Simulation summary

Crystal; Symmetry; Case; Functional; Remark; Result
Al2O3 (amorphous, initially bare) after 2-for-1 substitution of Cl for O at 7.2 O sites per square nanometer; -; 1.11 nm² cell; r²SCAN+rVV10; "a rebuilt layer, which a real surface needn't reach; from a provisional projection; one patch of a glass that a learned potential made"; "initial-state average ICOHP of the back bonds to O left unbroken, for surface Al that gains 2 added Cl neighbours -5.52 eV; mean ICOHP of the intact Al–O back bonds after modification, for surface Al bonded to 2 added Cl -5.58 eV"
pristine Si0.5Ge0.5(100) in the p(2×2) asymmetric-dimer configuration; -; one impact of a neutral 25 eV Ar atom, incident along the normal, aimed at a point 0.1 Å from the highest Si atom, on a line that passes 0.10 Å from Si 0.9 Å below the top and 1.97 Å from Ge 3.1 Å below the top, slab at 0 K, depths below the host's highest atom, negative above it; r²SCAN molecular dynamics; one trajectory, not a mean; "kinetic energy of the substrate at t = 275.6 fs 6.27 eV; kinetic energy of the substrate at t = 443.5 fs 3.68 eV"
the gas-phase dissociative electron attachment e⁻ + W(CO)4(PH3) → W(CO)4⁻ + PH3; -; -; ωB97M-V//ωB97X-D3(BJ); not checked against measurements; thermodynamic threshold (T = 0 K) -0.29 eV
Li2Pt; P6/mmm; -; r²SCAN + SOC; "not checked against measurements; the phonons aren't converged; the lattice has imaginary phonons at 295 K in one or more functionals"; "resistivity–mean free path product for transport along a, constant-λ approximation 30.1 ×10⁻¹⁶ Ω m²; ρ₀λ product along c (constant mean free path approximation) 6.67 ×10⁻¹⁶ Ω m²; orientation-averaged ρ₀λ figure of merit in the constant-mean-free-path approximation 13.9 ×10⁻¹⁶ Ω m²"
clean W(110) surface; -; "reaction [C2H5O]* + HfI4 → I* + [C2H5O]HfI3 at a full inhibitor layer of ethanol (bound by EtOH → C2H5O* + ½ H2; 6.7 per nm²), less one molecule per cell,, 1.48 nm² cell"; optB88-vdW//r²SCAN+rVV10; "not checked against measurements; the reference layer relaxed to a lower form; the separated products may be too high"; E(separated products) − E(separated reactants) -0.83 eV
a-SiO2 (4.1 OH/nm²); -; "etch step (*O)SiCl3 + HF(g) → *OH + SiCl3F(g) (HF breaking the last Si-O back bond; once the site has reacted with 2 HCl), at the Si that starts bonded to O at 1.61, Cl at 2.01, Cl at 2.03 and Cl at 2.04 Å, whose 1.61 Å bond breaks, 1.45 nm² cell"; r²SCAN+rVV10; "not checked against measurements; one patch of a glass that a learned potential made; one site of one small amorphous model; the surface is metastable, as it has a lower form"; "reactant adsorption energy (negative if bound) -0.64 eV; net energy change from isolated reactants to isolated products -0.10 eV; ΔE_rxn (separated reactants → separated products, best site found) -0.29 eV; reaction energy from separated reactants to adsorbed products -0.43 eV"
a-InGaZnO4 cooled at a rate of 3 × 10¹² K/s; -; "O atom (bonded to 2 In and 1 Zn; 3.55 Å from the defect) at an O vacancy (charge +2; the missing O was bonded to 2 Ga and 2 Zn; nearest metals Ga at 2.1 Å, Zn at 2.2 Å, Zn at 2.3 Å, Ga at 2.3 Å and In at 3.4 Å)"; r2SCAN meta-GGA; "such values missed their lab check; a learned potential made the glass"; "nuclear quadrupole coupling constant C_Q of ¹⁷O 5.43 MHz; EFG asymmetry parameter η 0.46"
HfSiO4 (hafnium(IV) silicate); I41/amd, tetragonal; Ga diffusing interstitially, path: the lowest for long-range travel along one line, charge +1; HSE06 hybrid DFT; not checked against measurements; "activation barrier for hopping 0.13 eV; migration volume ΔVm = ∂Em/∂P 1.5 Å^3; slope of migration energy vs. tensile biaxial strain in the (001) plane -52 meV/%; dE_m/dε (uniaxial stress ∥ [100], tensile ε > 0) -25 meV/%"